Simulation summary

GGA-PBEsol gives the (001) facet of NbPtAu in Cmcm (4.6 Å thick layer) an E_surf of 1.88 J/m². GGA-PBEsol predicts that the (11-20) facet of PtAu2 in P-3m1 (7.1 Å thick layer) has an E_surf of 1.60 J/m². DFT-LDA predicts that the (11-20) facet of Au2SnSb in R-3m (14.2 Å thick layer) (remark: doubtful: it includes the strain energy of another functional's geometry) has an E_surf of 1.00 J/m². r²SCAN gives the (11-20) facet of Ca3STe2 in P-3m1 (6.4 Å thick layer) an E_surf of 0.77 J/m². GGA-PBEsol gives the (101) facet of Ca3La4 in I4/mmm (11.1 Å thick layer) an E_surf of 0.76 J/m². DFT-LDA gives the (101) surface of Sc5Pt4Sn in P4/mmm (12.8 Å film) (remark: doubtful: it includes the strain energy of another functional's geometry) an E_surf of 1.94 J/m². r²SCAN gives the (100) facet of CaAg2GaS4 in I-42m (6.8 Å thick layer) an E_surf of 0.41 J/m². EAM (force field) gives the (100) surface of TiPt2Cu in I4/mmm (5.8 Å film) an E_surf of 2.13 J/m². GGA-PBEsol gives the (010) facet of Cu2CdGeS3Se in Cm (11.7 Å thick layer) an E_surf of 0.61 J/m². HSE gives the (110) facet of TaCu2Al in P4/mmm (10.1 Å thick layer) (remark: doubtful: it includes the strain energy of another functional's geometry) an E_surf of 1.94 J/m². SevenNet-l3i5 (machine-learned potential) gives the (110) surface of FeCo2Pt5Ni2 in P4/mmm (5.7 Å film) an E_surf of 1.94 J/m². MACE-MPA-0 (machine-learned potential) predicts that the (010) facet of ordered Ta0.5Nb0.5Mo in Cmm2 (9.2 Å thick layer) has an E_surf of 2.55 J/m². rev-vdW-DF2 predicts that the (001) facet of Y2SnTe4 in C2/m (20.3 Å thick layer) (remark: doubtful: it includes the strain energy of another functional's geometry) has an E_surf of 0.97 J/m². r²SCAN gives the (100) facet of GdPt2Si2 in P4/nmm (4.2 Å thick layer) (remark: doubtful: it includes the strain energy of another functional's geometry) an E_surf of 1.48 J/m². GGA-PBEsol predicts that the (11-20) facet of NaSe in P6_3/mmc (4.7 Å thick layer) has an E_surf of 0.32 J/m². MACE-MPA-0 (machine-learned potential) gives the (100) facet of Ir3Co in Imm2 (5.4 Å thick layer) an E_surf of 2.76 J/m². DFT-LDA gives the (110) facet of Rh4PtGa5 in P4/mmm (4.1 Å thick layer) (remark: doubtful: it includes the strain energy of another functional's geometry) an E_surf of 1.91 J/m². GGA-PBEsol predicts that the (100) facet of TiV2N in P4/nmm (9.0 Å thick layer) has an E_surf of 2.95 J/m². SCAN+rVV10 predicts that the (111) surface of Fr2NbBr6 in Fm-3m (12.4 Å film) (remark: doubtful: it includes the strain energy of another functional's geometry) has an E_surf of 0.15 J/m². MACE-MPA-0 (machine-learned potential) predicts that the (11-20) facet of Sc2Te3 in R-3 (10.6 Å thick layer) has an E_surf of 0.47 J/m². optB86b-vdW predicts that the (001) facet of V3Cr2 in I4/mmm (21.8 Å thick layer) (remark: doubtful: it includes the strain energy of another functional's geometry) has an E_surf of 2.94 J/m². r²SCAN gives the (100) facet of KCuO2 in Cmcm (6.7 Å thick layer) an E_surf of 0.31 J/m². r²SCAN gives the (100) facet of FrNa2AsS4 in I-42m (7.2 Å thick layer) an E_surf of 0.25 J/m². r²SCAN predicts that the (001) surface of ScAu4 in I4/m (6.0 Å film) has an E_surf of 1.41 J/m². GGA-PBEsol predicts that the (010) surface of TaNb2Mo3 in Cmmm (4.6 Å film) has an E_surf of 2.78 J/m². PET-MAD-S 1.6 (machine-learned potential) gives the (11-20) surface of LaScSe2 in R-3m (4.0 Å film) an E_surf of 0.88 J/m². mBEEF gives the (11-20) surface of hexagonal CsVCl3 in P63/mmc (14.4 Å film) (remark: not the ground state; doubtful: it includes the strain energy of another functional's geometry) an E_surf of 0.22 J/m². SG4 gives the (010) facet of LaSc2Ga4 in Immm (8.3 Å thick layer) (remark: doubtful: it includes the strain energy of another functional's geometry) an E_surf of 1.44 J/m². HSE predicts that the (100) facet of LiAuS2 in C2/m (13.4 Å thick layer) has an E_surf of 0.16 J/m². HSE12s gives the (100) facet of RbBaBr3 in Pmmn (4.9 Å thick layer) (remark: doubtful: it includes the strain energy of another functional's geometry) an E_surf of 0.18 J/m². r²SCAN gives the (010) surface of Cs2WO2F4 in C2/m (6.1 Å film) an E_surf of 0.23 J/m². HSE gives the (010) facet of PtNiCu3 in Imm2 (7.0 Å thick layer) (remark: doubtful: it includes the strain energy of another functional's geometry) an E_surf of 1.62 J/m².